Formula; Symmetry; System; Method; Remark; Anisotropic component (A∥ − A_iso)/2 of the ⁹¹Zr hyperfine tensor [MHz]
monoclinic zirconia; P21/c; point defect La(Zr), charge 0, spin 1/2, about C1 symmetry, nucleus: Zr with 7 O at 2.04 to 2.26 Å, 3.18 Å from the atom with the most spin; DD-PBE0 on HSE06 geometries; "a lower, rearranged state exists; the isotropic part lacks core polarization"; 0.14